Calculated properties

LAK ΔSCF on r2SCAN geometries run on amorphous In-Ga-Zn oxide (In:Ga:Zn = 5:1:6), O atom (of a hydroxyl; neighbours In at 2.19 Å (which has 5 O), In at 2.19 Å (6 O), In at 2.25 Å (5 O); H at 0.969 Å; 0.97 Å from the defect) at interstitial H (charge +1; as a hydroxyl; nearest metals In at 2.5 Å, In at 2.6 Å, In at 2.7 Å, Ga at 2.7 Å and Zn at 3.0 Å) (remark: a learned potential made the glass; without the cell's charged background, about 0.2 eV higher per unit of positive charge) finished: core-electron binding energy shift ΔCEBE of O 1s from the O mean in the defect-free film = 2.26 eV
r2SCAN ΔSCF run on monoclinic zirconia (P2₁/c), complex of La incorporated on the Zr sublattice and Ti incorporated on the Zr sublattice, charge -1, atom: O with 3 Zr at 2.04 to 2.13 Å, 2.8 Å from the defect (remark: such values missed their lab check) finished: O 1s binding energy shift with respect to the corresponding site in the pristine bulk = -0.83 eV, O 1s core-level binding energy shift relative to the average over O sites in the perfect crystal = -0.60 eV, initial-state term of ΔEB(O 1s) (defective minus perfect crystal, same site) = -0.79 eV, screening contribution to the O 1s binding-energy shift with respect to the corresponding site in the pristine crystal = -0.04 eV
r2SCAN ΔSCF run on amorphous In-Ga oxide (In:Ga = 2:1), O atom (neighbours Ga at 1.86 Å (which has 4 O), In at 2.12 Å (6 O), In at 2.14 Å (5 O); 2.58 Å from the defect) at interstitial H (charge -1; as H on metal; nearest metals In at 1.8 Å, In at 1.8 Å, Ga at 3.0 Å, Ga at 3.1 Å and In at 3.3 Å) (remark: not checked against measurements; a learned potential made the glass; usually not the lowest form at this charge; without the cell's charged background, about 0.2 eV higher per unit of positive charge) finished: core-electron binding energy shift ΔCEBE of O 1s from the O mean in the defect-free film = -0.68 eV
HSE06 ΔSCF on r2SCAN geometries run on m-hafnium oxide, complex of Ca incorporated on the Hf sublattice and a Cu interstitial defect, charge -1, atom: O with 1 Cu at 1.97 Å, 2 Hf at 2.04 to 2.10 Å and 1 Ca at 2.30 Å, 2.0 Å from the defect (remark: such values missed their lab check) finished: O 1s binding energy shift with respect to the corresponding site in the pristine bulk = -0.36 eV, O 1s core-level binding energy shift relative to the average over O sites in the perfect crystal = -0.61 eV